DFT results

formula; case; theory; remark; ΔE relative to the polar Pca2_1 phase [meV per formula unit]
Y-doped monoclinic Hf₀.₇₅Zr₀.₂₅O₂ (P21/c) with Y on 12.5% of cation sites and charge-compensating vacancies on 3.12% of O sites; zero stress, one Hf₂₁Zr₇Y₄O₆₂ special quasirandom structure (SQS); DFT-PBEsol; not checked against measurements; -30.8
Gd-doped monoclinic Hf₀.₇₅Zr₀.₂₅O₂ (P21/c) with Gd on 12.5% of cation sites and charge-compensating vacancies on 3.12% of O sites; zero stress, one Hf₂₁Zr₇Gd₄O₆₂ special quasirandom structure (SQS); r2SCAN+rVV10; not checked against measurements; -13.3
monoclinic-phase HfO₂ (P21/c) with 1.56% of anion sites occupied by N and 1.56% by F; Hf₃₂O₆₂NF supercell, cell shape and volume relaxed to zero stress; DFT-PBEsol; not checked against measurements; -63.8
monoclinic (P21/c) Hf0.5Zr0.5O2 with Y on 12.5% of the cation sites and W on 6.25% of the cation sites; stress-free, one quasi-random Hf13Zr13Y4W2O64 cell; HSE06 on r2SCAN+rVV10 geometries; not checked against measurements; -52.3
Al-substituted tetragonal ZrO₂ (P42/nmc) at 12.5% of cation sites with compensating vacancies at 3.12% of O sites, in a planar dopant arrangement filling adjacent cation planes in turn normal to the a axis of the polar phase; Zr₂₈Al₄O₆₂ supercell, cell shape and volume relaxed to zero stress; HSE06 on r2SCAN+rVV10 geometries; "the same calculation in r2SCAN+rVV10 missed its lab check; the polar phase is strongly distorted"; -7.7
tetragonal P42/nmc Hf₀.₅Zr₀.₅O₂ with Sr and Ta substituting 3.12% and 6.25% of the cations, respectively; zero stress, one Zr₁₅Hf₁₄Ta₂SrO₆₄ special quasirandom structure (SQS); HSE06 on r2SCAN+rVV10 geometries; "the same calculation in r2SCAN+rVV10 missed its lab check; the tetragonal cell is distorted, and is tetragonal only on average"; 33.7
Ti-doped t-Hf₀.₇₅Zr₀.₂₅O₂ (P42/nmc, 6.25% Ti on cation sites); zero stress, one Hf₂₃Zr₇Ti₂O₆₄ special quasirandom structure (SQS); DFT (LDA); the same calculation in r2SCAN+rVV10 missed its lab check; 47.8
Ge-Ce co-doped m-ZrO₂ (P21/c), 3.12 cat% Ge and 3.12 cat% Ce; zero stress, one Zr₃₀GeCeO₆₄ special quasirandom structure (SQS); HSE06 on r2SCAN+rVV10 geometries; not checked against measurements; -55.2
Ca-doped monoclinic Hf₀.₂₅Zr₀.₇₅O₂ (P21/c) with Ca on 6.25% of cation sites and charge-compensating vacancies on 3.12% of O sites; zero stress, one Zr₂₃Hf₇Ca₂O₆₂ special quasirandom structure (SQS); DFT-PBEsol; not checked against measurements; -42.2
N,Cl-codoped tetragonal ZrO₂ (P42/nmc) with anion-site fractions of 3.12% N and 3.12% Cl; Zr₃₂O₆₀N₂Cl₂ supercell, cell shape and volume relaxed to zero stress; DFT (LDA); "the same calculation in r2SCAN+rVV10 missed its lab check; the tetragonal cell is distorted, and is tetragonal only on average"; 22.2
Y-Mo co-doped m-HfO₂ (P21/c), 12.5 cat% Y and 6.25 cat% Mo; zero stress, one Hf₂₆Y₄Mo₂O₆₄ special quasirandom structure (SQS); DFT-PBEsol; not checked against measurements; -46.8
monoclinic (P21/c) ZrO₂ with La on 6.25% of cation sites and F on 3.12% of anion sites; zero stress, one Zr₃₀La₂O₆₂F₂ special quasirandom structure (SQS); DFT-PBEsol; not checked against measurements; -33.4
La-doped antipolar Pbca HfO₂ (La on 6.25% of cation sites, compensating vacancies on 1.56% of O sites) with the dopants filling adjacent cation planes normal to the polar-phase b axis one after another; Hf₃₀La₂O₆₃ supercell, cell shape and volume relaxed to zero stress; DFT (LDA); not checked against measurements; -16.3
t-phase ZrO₂ (P42/nmc) with 6.25% Na (cation-site basis) and 4.69% compensating O vacancies (O-site basis); zero stress, one Zr₃₀Na₂O₆₁ special quasirandom structure (SQS); DFT (LDA); the same calculation in r2SCAN+rVV10 missed its lab check; -72.6
antipolar orthorhombic (Pbca) ZrO2 with N on 1.56% of the anion sites and H on 1.56% of the anion sites; Zr₃₂O₆₂NH supercell, cell shape and volume relaxed to zero stress; DFT-PBEsol; not checked against measurements; -10.2
Tb-doped monoclinic ZrO₂ (P21/c) with Tb on 12.5% of cation sites and charge-compensating vacancies on 3.12% of O sites; zero stress, one Zr₂₈Tb₄O₆₂ special quasirandom structure (SQS); DFT (LDA); "not checked against measurements; a more distorted form of the stress-free polar phase is lower"; -28.6